Simulation summary

- YAlSe3 (space group Pnma, No. 62): r2SCAN meta-GGA bulk modulus 54 GPa
- ScZr3N4 (space group R-3m, No. 166): r2SCAN meta-GGA bulk modulus 249 GPa